Computed values

rev-vdW-DF2 gives NbSeS4 in C2/c (remark: doubtful: the cell and its end members may not have kept one structure) a ΔE_mix vs. C2 SeS2 and C2 NbS2 of 122.4 meV/atom.